DFT (PBEsol) gives Sn substituting for Ta in TaNb2MoC2 [P3m1] (1 in 4) a density of states within about 0.4 eV of the Fermi energy of 0.383 states/eV per atom.
r2SCAN+D3(BJ) predicts that a neutral vacancy on the nitrogen sublattice (V_N) in As2In5N2P [Imm2] (30-site supercell) has a density of states within about 0.4 eV of the Fermi energy of 0.137 states/eV per atom.
hybrid DFT (HSE06) predicts that Cs5F4H(110) [I4/m] (20.1 Å thick) has a valence band maximum below the vacuum level of 3.6 eV.
MACE-MPA-0+D3(BJ) (machine-learned potential) predicts that InNa5O4(010) [Pmmn] (3.8 Å thick) has an E_surf of 0.9 J/m^2.
PET-OMat-S (machine-learned potential) predicts that a neutral vacancy on the yttrium sublattice (V_Y) (20-fold site) in Fe8NiY3 [R-3m] (36-atom supercell, elemental reference states) has a ΔE_f of 3.8 eV.
DFT (r2SCAN) predicts that zirconium at the cadmium position (Zr_Cd) in Sr2PbO4-type Cd2O4Sn (1 of 8 replaced) has a calculated largest energy gap near the Fermi level of 1.067 eV and a calculated E_LUMO − E_HOMO of 0.000 eV.
DFT (LDA) gives CN6Nb4Ta3 [I4mm] a formation energy of -1.3 eV/atom.
HSE06+D3(BJ) gives an atomically thin sheet of S3Sb4Te3 [P2/m] (N = 3 layers) a valence band maximum below the vacuum level of 5.0 eV.
PET-OMat-S (machine-learned potential) gives Ga2NY4 [I4/mmm] a lowest zone-center optical phonon frequency (negative if imaginary) of 85.82 1/cm.
DFT (r2SCAN) predicts that C2GeInMo4(11-20) [P-6m2] (4.7 Å thick) has an average nearest-neighbor distance ⟨d_NN⟩ of 2.211 angstrom, a film thickness t from the outermost nuclear positions of 3.389 angstrom and a minimum distance between any two atoms of 1.996 angstrom.
MACE-MPA-0 (machine-learned potential) gives the (110) surface of CeSi2 [I41/amd] (8.6 Å film) an E_surf of 1.0 J/m^2.
PET-OMat-S (machine-learned potential) predicts that a neutral vacancy on the tantalum sublattice (V_Ta) (site 3 of 3) in C6Ta5W [C2/m] (36-atom supercell, elemental reference states) has a ΔE_f of 3.1 eV.
DFT (LDA) predicts that the (11-20) surface of CdSnS2 [P63mc] (9.9 Å film) has a valence band maximum below the vacuum level of 5.5 eV.
hybrid DFT (HSE06) predicts that the (11-20) surface of Al4N2PAs [P3m1] (8.8 Å film) has a valence band maximum below the vacuum level of 5.3 eV.
DFT (PBEsol) gives a neutral Ba vacancy (site 1 of 2) in Ba3Fe2SnO9 [P4/mmm] (30-atom cell, from the pure elements) a ΔE_f of 7.9 eV.
SOGGA predicts that Cu4PdY5 [P4/mmm] has a density of states within about 0.2 eV of the Fermi energy of 0.655 states/eV per atom.